DFT (PBE) predicts that Cs4HFBr2 (Cmmm) (-2.4% biaxial strain in the (010) plane) has an E_strained − E_unstrained of 3.771 meV/atom and an avg. in-plane stress (+ = tension) of -0.647 GPa.
PET-OMat-S (machine-learned potential) predicts that B2 MnNi (#221) (+2% biaxial strain in (001), no Poisson relaxation) has an E_strained − E_unstrained of 9.481 meV/atom and an avg. in-plane stress (+ = tension) of 5.869 GPa.
PBE+D3 gives a two-dimensional structure of CdF2 (cadmium fluoride) (+3.2% uniaxial strain along the shortest lattice vector) an E_strained − E_unstrained of 3.649 meV/atom and a uniaxial stress (tension positive) of 1.155 N/m.
GFN1-xTB (tight binding) predicts that AlGa3N4 (#6) (+2% biaxial strain in (001), no Poisson relaxation) has an E_strained − E_unstrained of 7.172 meV/atom and an avg. in-plane stress (+ = tension) of 4.248 GPa.
DFT (r2SCAN) gives Ta2NbVO10 (Pm) (+2% uniaxial strain along [100]) an E_strained − E_unstrained of 3.082 meV/atom and a uniaxial stress σ (positive in tension) of 3.742 GPa.
GFN1-xTB (tight binding) gives Mo2Se7TeW2 (#6) (+2% equibiaxial strain in (001)) an E_strained − E_unstrained of 7.777 meV/atom and an avg. in-plane stress (+ = tension) of 3.107 GPa.
DFT (PBE) gives NbNO (I41md) (-1% uniaxial strain along [110]) an E_strained − E_unstrained of 0.766 meV/atom and a uniaxial stress σ (positive in tension) of -1.738 GPa.
MACE-MPA-0 (machine-learned potential) predicts that MnCuCd2 (P4/mmm) (-2.4% biaxial strain in the (001) plane) has an E_strained − E_unstrained of 2.969 meV/atom and an avg. in-plane stress (+ = tension) of -1.086 GPa.
DFT (PBE) predicts that MoNb3Se8 (#25) (+3% biaxial strain in (010), no Poisson relaxation) (remark: doubtful: it includes the strain energy of another functional's geometry) has an E_strained − E_unstrained of 7.999 meV/atom.
DFT (PBE) gives ZnSiN2 (zinc silicon nitride) (#156) (+2.4% biaxial strain in (0001), no Poisson relaxation) an E_strained − E_unstrained of 14.87 meV/atom and an avg. in-plane stress (+ = tension) of 8.919 GPa.
DFT-LDA gives bismoclite (bismuth oxychloride) (-2% [001] uniaxial strain) an E_strained − E_unstrained of 1.260 meV/atom and a uniaxial stress σ (positive in tension) of -1.157 GPa.
SevenNet-0 (machine-learned potential) gives rutile vanadium dioxide (+1.6% biaxial strain in (100), no Poisson relaxation) an E_strained − E_unstrained of 7.912 meV/atom and an avg. in-plane stress (+ = tension) of 6.311 GPa.
MACE-MPA-0 (machine-learned potential) predicts that AsNbO4 (#33) (uniaxial strain ∥ [001]: +2.4%, transverse dimensions constant) has an E_strained − E_unstrained of 3.190 meV/atom and a uniaxial stress σ (positive in tension) of 2.847 GPa.
DFT (PBEsol) gives CIn2Mn6N (#123) (-1% equibiaxial strain in (001)) (remark: doubtful) an E_strained − E_unstrained of 3.888 meV/atom.
vdW-DF predicts that AgIO4 (#121) (+1% equibiaxial strain in (001)) has an E_strained − E_unstrained of 0.844 meV/atom and an avg. in-plane stress (+ = tension) of 0.583 GPa.
DFT (PBEsol) predicts that GaAs (gallium arsenide) (+2% equibiaxial strain in (110)) has an E_strained − E_unstrained of 7.957 meV/atom and an avg. in-plane stress (+ = tension) of 2.864 GPa.
SevenNet-0+D3(BJ) (machine-learned potential) predicts that Sb2S3 (antimony trisulfide) (#12) (-1.5% [100] uniaxial strain) has an E_strained − E_unstrained of 0.707 meV/atom and a uniaxial stress σ (positive in tension) of -0.665 GPa.
DFT (PBEsol) predicts that Al3In2N8Sc3 (#12) (+1.12% [100]/[010] shear strain) has an E_strained − E_unstrained of 0.701 meV/atom and a stress in shear of 1.902 GPa.
rev-vdW-DF2 gives O8Ti3Zr (#115) (-1.2% equibiaxial strain in (110)) an E_strained − E_unstrained of 2.324 meV/atom and an avg. in-plane stress (+ = tension) of -2.489 GPa.
MACE-MPA-0 (machine-learned potential) predicts that NaNbSSe (#187) (uniaxial strain ∥ [0001]: -2.25%, transverse dimensions constant) has an E_strained − E_unstrained of 3.616 meV/atom and a uniaxial stress σ (positive in tension) of -2.707 GPa.
DFT (PBEsol) gives HfO6Pb2Sn (#99) (+0.5% equibiaxial strain in (001)) an E_strained − E_unstrained of 0.478 meV/atom and an avg. in-plane stress (+ = tension) of 1.357 GPa.
PET-OMAD-S (machine-learned potential) gives BaCaO6Ti2 (#38) (+1% equibiaxial strain in (001)) an E_strained − E_unstrained of 2.510 meV/atom and an avg. in-plane stress (+ = tension) of 3.279 GPa.
r²SCAN+D4 gives β-InSe (P63/mmc) (-0.8% biaxial strain in the (0001) plane) an E_strained − E_unstrained of 1.026 meV/atom and an avg. in-plane stress (+ = tension) of -0.695 GPa.
DFT (PBEsol) gives Cs2HgS2 (#55) (+2.4% equibiaxial strain in (010)) an E_strained − E_unstrained of 3.007 meV/atom and an avg. in-plane stress (+ = tension) of 0.564 GPa.
PET-MAD-S 1.6 (machine-learned potential) gives A15 Mo3Pt (#223) (+2% equibiaxial strain in (111)) an E_strained − E_unstrained of 8.829 meV/atom and an avg. in-plane stress (+ = tension) of 4.551 GPa.
SevenNet-0 (machine-learned potential) gives HfN3NbZr (#44) (+2.25% equibiaxial strain in (100)) an E_strained − E_unstrained of 13.24 meV/atom and an avg. in-plane stress (+ = tension) of 8.010 GPa.
rigid-ion Morse (force field) gives Mg2O5Zn3 (#44) (-2% [100] uniaxial strain) an E_strained − E_unstrained of 1.471 meV/atom and a uniaxial stress σ (positive in tension) of -2.044 GPa.
DFT (PBEsol) gives NaSbF6 (sodium hexafluoroantimonate) (#225) (uniaxial strain ∥ [110]: +1.6%, transverse dimensions constant) an E_strained − E_unstrained of 0.313 meV/atom and a uniaxial stress σ (positive in tension) of 0.465 GPa.
MACE-MPA-0 (machine-learned potential) gives monoclinic WO3 (P21/c) (-2.4% biaxial strain in the (100) plane) (remark: doubtful) an E_strained − E_unstrained of 6.322 meV/atom and an avg. in-plane stress (+ = tension) of -3.379 GPa.
Stillinger-Weber (force field) predicts that CdHgTe2 (P3m1) (+0.5% uniaxial strain along [11-20]) has an E_strained − E_unstrained of 0.126 meV/atom and a uniaxial stress σ (positive in tension) of 0.242 GPa.
PET-OMat-S (machine-learned potential) gives GaO3Sc (#12) (+1.12% [001]/[010] shear strain) an E_strained − E_unstrained of 0.285 meV/atom and a stress in shear of 0.640 GPa.
PET-MAD-S 1.6 (machine-learned potential) predicts that α-cristobalite silica (+4.5% [001]/[100] shear strain) has an E_strained − E_unstrained of 6.376 meV/atom and a stress in shear of 3.131 GPa.